DFT results

With RPBE-D3//r2SCAN+rVV10, we obtain for Zr(NEtMe)4 adsorbed on amorphous InGaZnO4 with 6.9 OH per nm² (coverage 0.43 per nm², intact) (remark: not checked against measurements; one small patch, and a learned potential made the glass; the surface is metastable, as it has a lower form; at best metastable, as a reacted form is lower in r2SCAN+rVV10) an E_slab+ads − E_slab − E_ads,free of -1.89 eV. With PBE0-D3(BJ)/SMD//B3LYP-D4, we obtain for the Si-C bond-breaking step in wet etching of low-k SiCOH (modeled by the Si(CH₃)₂(OH)-CH₃ cluster) by HF in water (3 further explicit waters, etchant at 1 mol/L, dissociative path) (remark: this method missed its lab check; the change with temperature is unreliable) a lg(k/s⁻¹) per bond from Eyring theory at 80 °C and c(etchant) = 1 mol/L of -11.0. With a mean-field microkinetic model on rev-vdW-DF2 (worse than guessing on published processes), we obtain for Mo deposition on an Mo(110) substrate by thermal ALD with sequential exposures to MoCl₅ and then SiH(CH₃)₃ (doses: 10 Pa for 2 s then 100 Pa for 10 s, with 5 s purges) (remark: this model missed its lab check; saturation is unsure, as dense layers rebuild the surface; no growth of Mo, with solid C favoured; that may be false, as this functional puts deposition too far uphill) a net number of Mo atoms deposited per unit area per cycle at 100 °C of 0.00 atoms/nm², a net number of Mo atoms deposited per unit area per cycle at 200 °C of 0.00 atoms/nm², a net number of Mo atoms deposited per unit area per cycle at 300 °C of 0.00 atoms/nm² and a net number of Mo atoms deposited per unit area per cycle at 400 °C of 0.00 atoms/nm². With r2SCAN+rVV10, we obtain for bis(ethylcyclopentadienyl)ruthenium adsorbed on a full inhibitor layer of diethyl sulfide (bound by Et2S → C4H9S* + ½ H2; 2.7 per nm²), less one molecule per cell, on bare Cu(111) surface (1.48 nm² cell) a minimum C(molecule)–Cu(surface) distance of 2.77 Å, an elevation of the precursor's Ru above the highest non-hydrogen atom of the undisturbed layer of 1.1 Å and a Bader charge of the adsorbate of -0.05 e.